At the ωB97M-V//r²SCAN+rVV10 level, the reaction O-H* + Ru(PhEt)(Et-chd) → O-Ru(Et-chd)(PhEt·H)* (Ru(PhEt)(Et-chd) = (1-ethyl-1,4-cyclohexadiene)(ethylbenzene)ruthenium) on a-SiO2 (4.1 OH/nm²) (1.45 nm² of surface per supercell) (remark: not checked against measurements; one patch of a glass that a learned potential made; the slab has a lower form) shows a reaction energy (from the separated reactants to the adsorbed products) of -1.02 eV.
According to HSE06 on r²SCAN geometries, an In atom (bonded to 5 O; 3.89 Å from the defect) at an O vacancy holding one H (charge -1; as H on metal; the missing O was bonded to 3 In; nearest metals In at 1.9 Å, In at 2.0 Å, In at 2.2 Å, Zn at 3.0 Å and In at 3.1 Å) in amorphous InGaZnO4 (remark: such values missed their lab check, which had only other elements; a learned potential made the glass; it may ionize in a larger cell; metals trap two of the electrons, and in HSE06 such forms are almost never as stable as charge +1; the sign means little, as η is near 1) has a quadrupole coupling C_Q of ¹¹⁵In of -259 MHz.